Computed values

At the r2SCAN level, Y2MoCo2 in Immm shows a density of states within about 0.2 eV of the Fermi energy of 0.807 states/eV per atom.
According to rev-vdW-DF2, AsS2 in P-3m1 has a crystal density of 3.818 g/cm^3, a mean nearest-neighbour (NN) spacing of 2.486 Å, a lattice constant a of 3.460 Å, a c-axis lattice parameter of 5.833 Å and a min. NN distance for As of 2.486 Å.
At the evGW0@r2SCAN level, orthorhombic Mg1 Pb1 Se2 in Amm2 (in the PbCdSe₂ lattice) shows a calculated energy band gap of 1.3 eV.
At the HSE06+D3(BJ) level, rhombohedral I6 Na2 Pd1 in R3̄ shows a formation enthalpy of -1.0 eV atom⁻¹.
At the OFR2 level, tetragonal Ag1 Sc1 Se2 in P4₂/m shows a hole effective mass mh* harmonically averaged over directions of 1.111 mₑ.
According to HSE06, monoclinic Ca5 Mg1 S1 Te5 in Cm (biaxially strained by +1.5% in the (100) plane, cell otherwise fixed) has a calculated lowest direct band-gap energy E_dir of 2.801 eV, a hole effective mass mh* harmonically averaged over directions of 0.413 mₑ, a strain energy of 3.711 meV atom⁻¹ and a direction-averaged in-plane stress σip (positive for tension) of 1.336 GPa.
According to PBEsol, monoclinic F3 In2 in C2/m ((001)-plane biaxial strain: +1.5%) has a calculated lowest direct band-gap energy E_dir of 1.791 eV.
At the r2SCAN level, tetragonal Ge1 Mg2 O4 in I4̄2d shows a wavenumber of the lowest-lying optical phonon at the Brillouin zone centre (negative if imaginary) of 111.4 cm⁻¹.
According to r2SCAN, tetragonal Ba3 Hf2 O9 Zr1 in P4/mmm (at 3 GPa) has an effective mass of electrons of 0.53 mₑ.
According to PET-OMat-S (machine-learned potential), Zr2TiGe6 in C222 has a formation enthalpy of -0.5 eV atom⁻¹.
According to r2SCAN+D3(BJ), monoclinic S3 Se3 Sn2 Zr1 in Cm has an average distance from the Sn site to its 6 nearest neighbors of 2.633 Å.
At the PBEsol level, NbRu5CoAl5 in I-4m2 shows a density of states within about 0.4 eV of the Fermi energy of 0.594 states/eV per atom.
According to r2SCAN, K2NiF4-type Sr₂CrO₄ (↑↑ spin arrangement) has a density of states within about 0.4 eV of the Fermi energy of 0.341 states/eV per atom, a spin polarization near the Fermi level of 99.99 % and a maximum local spin moment of 1.663 μB.
At the r2SCAN+D3(BJ)-ATM level, chlorothiazide form I (C₇H₆ClN₃O₄S₂) ((001)-plane biaxial strain: +0.5%) shows a calculated energy band gap of 3.7 eV.
At the TASK level, monoclinic Hf1 O4 Ti1 in Pm shows a hole effective mass mh* harmonically averaged over directions of 1.345 mₑ.
At the DD-r2SCANH level, monoclinic C₅H₁₃Cl₃N₂Cd in P2₁ (in the C₅H₁₃Cl₃N₂Zn lattice) shows a calculated energy band gap of 7.8 eV.
According to HSE06, Ba2VO4 in I4/mmm has a magnetic moment of 0.1 μB/atom.
At the SCAN+rVV10 level, rhombohedral Bi8 Te3 in R3̄m (uniaxially strained by -2% along [0001]) shows a strain energy of 1.371 meV atom⁻¹ and a uniaxial stress σ (positive in tension) of -0.706 GPa.
According to r2SCAN, tetragonal Fe1 Li2 Ni9 in P4/mmm has an optical reflectivity at a wavelength of 589 nm of 69.86 %, a refractive index at 589 nm of 2.471, a k (589 nm) of 4.555, a refractive index at 193 nm of 1.045 and a k (193 nm) of 1.881.
According to MACE-MPA-0 (machine-learned potential), In4AlP3As2 in I-4m2 (remark: without LO-TO splitting) has a highest optical phonon frequency at Γ of 326 cm⁻¹.
At the HSE06 level, In2Ga2Te3S in Cmmm shows a calculated energy band gap of 0.3 eV.
Experiment gives ICN (R3m) a formation enthalpy of 166.2 kJ/mol (298 K). According to r2SCAN+D3(BJ), rhombohedral C3 I3 N3 in R3̄c (remark: doubtful: it includes the strain energy of another functional's geometry) has a formation enthalpy of 0.2 eV atom⁻¹.
According to LDA, cubic Co1 In1 Mg1 Zr1 in F4̄3m has a formation enthalpy of -0.2 eV atom⁻¹.
At the r2SCAN+rVV10 level, tetragonal Ni1 Se4 Y5 in I4/m ((001)-plane biaxial strain: +0.8%) shows a density of states within about 0.2 eV of the Fermi energy of 0.679 states/eV per atom, a strain energy of 1.730 meV atom⁻¹ and a direction-averaged in-plane stress σip (positive for tension) of 1.376 GPa.
At the PBEsol level, tetragonal Ag2 Pt5 Zr1 in I4/mmm (in the ZrPt₅Cu₂ lattice) shows a bulk elastic modulus of 324 GPa.
At the DSH level, triclinic O11 Sc2 Si4 in P1̄ (uniaxially strained by +0.8% along [100]) shows a calculated energy band gap of 8.4 eV.
At the MACE-MPA-0 (machine-learned potential) level, tetragonal Ag1 Cu3 Pd2 in I4/mmm (I4/mmm chemical order, 67% hetero-pairs) shows a transverse elastic wave velocity in the polycrystal of 1.702 km/s and an elastic Debye temperature θD of 236.9 K.
According to LDA, cubic P1 Sr1 in Fm3̄m has a density of states within about 0.2 eV of the Fermi energy of 1.551 states/eV per atom and an average electron speed at the Fermi level of 3.236 10⁵ m/s.
According to AM05, Nb2Ru3Mo4 in P-3m1 has a density of states within about 0.2 eV of the Fermi energy of 1.073 states/eV per atom.
According to r2SCAN+rVV10, orthorhombic C2 N2 Se1 in Cmce has a calculated lowest direct band-gap energy E_dir of 3.918 eV.
According to r2SCAN+rVV10, hexagonal Al1 As1 C2 Mn4 in P6̄m2 (FM ordering) has a magnetic moment of 1.1 μB/atom.
According to PBEsol, tetragonal Fe4 V5 W1 in P4/mmm (remark: doubtful) has a magnetic moment of 0.2 μB/atom.